Calculated properties

amorphous HfO2 with 6.7 OH/nm², reaction [C6H4FN]H* + Hf(NMe2)4 → [C6H4FN]Hf(NMe2)3* + HNMe2 (Hf(NMe2)4 = tetrakis(dimethylamido)hafnium) at a full inhibitor layer of FC6H4NH2 (bound by FC6H4NH2 + OH* → C6H5NF* + H2O; 3.3 per nm²), less one molecule per cell,, A = 1.19 nm² per cell
functional: rev-vdW-DF2//r2SCAN+rVV10
remark: not checked against measurements; one patch of a glass that a learned potential made
ΔETS (vs. separated reactants): 0.02 eV
activation energy from the adsorbed state: 0.94 eV

(0001) surface of β-Si3N4 bearing 6.0 Si-H bonds and 6.0 NH groups per square nanometer, reaction Ru(tmm)(CO)3 → Ru(tmm)(CO)2* + CO (Ru(tmm)(CO)3 = tricarbonyl(trimethylenemethane)ruthenium), A = 1.50 nm² per cell
functional: r2SCAN+rVV10
remark: this method missed its lab check on barriers; from a constrained structure, not a true saddle
activation energy from the adsorbed state: 1.61 eV
ΔETS (vs. separated reactants): 1.08 eV